MgCdCl4 [C2/m, No. 12] by PET-OMAD-S+D3(BJ) (machine-learned potential) → volume per atom 22.2 Å^3/atom
α-lead orthovanadate, In at the Pb position (8-fold site), 1 in 6 by DFT (PBE) (remark: doubtful: it includes the strain energy of another functional's geometry) → substitutional energy 1.33 eV
Li$_{7}$Pb$_{2}$ [Cmmm], Sb at the Pb position (next to 13 Li and 1 Pb), 1 in 8 by r2SCAN+rVV10 → density of electronic states g(E) within roughly 0.4 eV on either side of the Fermi level 0.208 states/eV per atom
SnHfO$_{4}$ [Cmmm], (1 0 0) surface plane, 10.2 Å film by LAK (remark: doubtful: it includes the strain energy of another functional's geometry) → specific surface energy 1.31 J m⁻²
In2PSb [P3m1] by DFT (PBE) (remark: without LO-TO splitting) → highest optical phonon frequency at Γ 279 cm^-1
InSbSeTe$_{2}$ [R3m] by HSE03 → calculated smallest valence-to-conduction band gap at the same k-point 0.474 eV
Ga$_{2}$AlPAs$_{2}$ [P3m1], (11-20) surface plane, 4.0 Å film by SCAN (remark: doubtful: it includes the strain energy of another functional's geometry) → specific surface energy 0.64 J m⁻²
wurtzite cadmium selenide [P6$_{3}$mc] by HSE06@PBE → calculated E$_{gap}$ 1.30 eV [measured: band gap = 1.7 eV (bulk)]
CdZn$_{4}$S$_{5}$ [I-4m2], (1 0 0) surface plane, 7.8 Å film by PET-OMAD-S (machine-learned potential) → specific surface energy 0.47 J m⁻²
GaAl$_{2}$PAs$_{2}$ [Imm2], (0 1 0) surface plane, 12.0 Å film by DFT (PBE) → electron affinity (EA) 4.14 eV
VFeCoSi [F-43m], (1 1 0) surface plane, 4.0 Å film by DFT (PBEsol) (remark: doubtful: it includes the strain energy of another functional's geometry) → specific surface energy 2.62 J m⁻²
In$_{2}$GaAsSb$_{2}$ [P3m1], (11-20) surface plane, 6.6 Å film by DFT (PBE) (remark: doubtful: it includes the strain energy of another functional's geometry) → specific surface energy 0.39 J m⁻²
Sn$_{2}$SO, free-standing 2D crystal by DFT (PBEsol) (remark: doubtful) → electron affinity (EA) 3.71 eV
rocksalt scandium monoselenide, (0 0 1) surface plane, 13.5 Å film by rSCAN → work function 3.12 eV
In$_{2}$Al$_{2}$AsPBi$_{2}$ [Cmm2] by PET-OMat-S (machine-learned potential) → volume per atom 30.4 Å^3/atom
Fe$_{2}$NiAl$_{3}$ [P-3m1] by WC (remark: doubtful) → density of electronic states g(E) within roughly 0.4 eV on either side of the Fermi level 0.576 states/eV per atom